{"compound": "chalcopyrite BeSiAs2", "method": "a search for surface states (r²SCAN)", "remark": "may differ on a face or cut of like energy", "calculated extension of empty surface states into the gap from the conduction band edge [eV]": 0.72, "calculated intrusion of filled surface bands into the bulk gap [eV]": 0.00, "calculated energy range of the band gap covered by surface states [eV]": 0.72}
{"compound": "Ga2CaSb2O7", "space_group": "R32", "method": "a search for surface states (r²SCAN)", "calculated extension of empty surface states into the gap from the conduction band edge [eV]": 0.00, "calculated intrusion of filled surface bands into the bulk gap [eV]": 0.00, "calculated energy range of the band gap covered by surface states [eV]": 0.00}
{"compound": "Ag3PSe4", "space_group": "Pmn21", "method": "a search for surface states (r²SCAN+rVV10)", "calculated extension of empty surface states into the gap from the conduction band edge [eV]": 0.00, "calculated intrusion of filled surface bands into the bulk gap [eV]": 0.09, "calculated energy range of the band gap covered by surface states [eV]": 0.09}
{"compound": "MgTe", "space_group": "F-43m", "method": "a search for surface states (r²SCAN)", "calculated extension of empty surface states into the gap from the conduction band edge [eV]": 0.01, "calculated intrusion of filled surface bands into the bulk gap [eV]": 0.00, "calculated energy range of the band gap covered by surface states [eV]": 0.01}
{"compound": "Ag2SrGeS4", "space_group": "I222", "method": "a search for surface states (r²SCAN+rVV10)", "calculated extension of empty surface states into the gap from the conduction band edge [eV]": 0.00, "calculated intrusion of filled surface bands into the bulk gap [eV]": 0.00, "calculated energy range of the band gap covered by surface states [eV]": 0.00}
{"compound": "ordered Cd0.75Zn0.25Te", "space_group": "P-43m", "method": "a search for surface states (r²SCAN+rVV10)", "calculated extension of empty surface states into the gap from the conduction band edge [eV]": 0.00, "calculated intrusion of filled surface bands into the bulk gap [eV]": 0.01, "calculated energy range of the band gap covered by surface states [eV]": 0.01}
{"compound": "BeP2", "space_group": "C2/c", "method": "a search for surface states (r²SCAN)", "remark": "may differ on a face or cut of like energy", "calculated extension of empty surface states into the gap from the conduction band edge [eV]": 0.02, "calculated intrusion of filled surface bands into the bulk gap [eV]": 0.00, "calculated energy range of the band gap covered by surface states [eV]": 0.02}
{"compound": "MgBeSn2P4", "space_group": "I-4", "method": "a search for surface states (r²SCAN+rVV10)", "remark": "may differ on a face or cut of like energy", "calculated extension of empty surface states into the gap from the conduction band edge [eV]": 0.50, "calculated intrusion of filled surface bands into the bulk gap [eV]": 0.06, "calculated energy range of the band gap covered by surface states [eV]": 0.55}
{"compound": "AlAcO3", "space_group": "Pm-3m", "method": "a search for surface states (r²SCAN)", "remark": "may differ on a face or cut of like energy", "calculated extension of empty surface states into the gap from the conduction band edge [eV]": 0.00, "calculated intrusion of filled surface bands into the bulk gap [eV]": 0.10, "calculated energy range of the band gap covered by surface states [eV]": 0.10}
{"compound": "SnIn2S4", "space_group": "C2/m", "method": "a search for surface states (r²SCAN)", "calculated extension of empty surface states into the gap from the conduction band edge [eV]": 0.00, "calculated intrusion of filled surface bands into the bulk gap [eV]": 0.00, "calculated energy range of the band gap covered by surface states [eV]": 0.00}
{"compound": "olivine-type Cd2GeO4", "method": "a search for surface states (r²SCAN)", "remark": "may differ on a face or cut of like energy", "calculated extension of empty surface states into the gap from the conduction band edge [eV]": 0.00, "calculated intrusion of filled surface bands into the bulk gap [eV]": 0.09, "calculated energy range of the band gap covered by surface states [eV]": 0.09}
{"compound": "ordered Ba0.5Ca0.5TiO3", "space_group": "P4/mmm", "method": "a search for surface states (r²SCAN)", "remark": "may differ on a face or cut of like energy; the crystal distorts in a learned potential", "calculated extension of empty surface states into the gap from the conduction band edge [eV]": 0.00, "calculated intrusion of filled surface bands into the bulk gap [eV]": 0.06, "calculated energy range of the band gap covered by surface states [eV]": 0.06}
{"compound": "LuAP (AlLuO3)", "method": "a search for surface states (r²SCAN)", "remark": "may differ on a face or cut of like energy", "calculated extension of empty surface states into the gap from the conduction band edge [eV]": 2.33, "calculated intrusion of filled surface bands into the bulk gap [eV]": 0.50, "calculated energy range of the band gap covered by surface states [eV]": 2.83}
{"compound": "Zn2HgS3", "space_group": "Cc", "method": "a search for surface states (r²SCAN+rVV10)", "remark": "may differ on a face or cut of like energy", "calculated extension of empty surface states into the gap from the conduction band edge [eV]": 0.00, "calculated intrusion of filled surface bands into the bulk gap [eV]": 0.04, "calculated energy range of the band gap covered by surface states [eV]": 0.04}
{"compound": "GaIn2Cu3Se6", "space_group": "C2", "method": "a search for surface states (r²SCAN)", "remark": "may differ on a face or cut of like energy", "calculated extension of empty surface states into the gap from the conduction band edge [eV]": 0.00, "calculated intrusion of filled surface bands into the bulk gap [eV]": 0.00, "calculated energy range of the band gap covered by surface states [eV]": 0.00}
{"compound": "ordered BeSn0.5Ge0.5P2", "space_group": "I-4", "method": "a search for surface states (r²SCAN)", "remark": "may differ on a face or cut of like energy", "calculated extension of empty surface states into the gap from the conduction band edge [eV]": 0.57, "calculated intrusion of filled surface bands into the bulk gap [eV]": 0.00, "calculated energy range of the band gap covered by surface states [eV]": 0.57}